DFT results

Calculations on F_O in amorphous Ga-Zn oxide (Ga:Zn = 1:1) (at an O site originally bonded to Ga at 1.84 Å, Ga at 1.86 Å, Zn at 1.94 Å, Fermi level at the conduction band minimum, against ½F2 and ½O2) with r2SCAN meta-GGA (remark: a learned potential made the glass; not checked against measurements; one site in one model) yield an E_form, charge state +1 of -0.29 eV and an E_form, charge state -1 of 0.89 eV.
With optB86b-vdW on r2SCAN geometries, we obtain for a neutral Ti vacancy in TiSi2 (Fddd) (remark: not checked against measurements) a formation energy referenced to bulk Ti of 3.96 eV.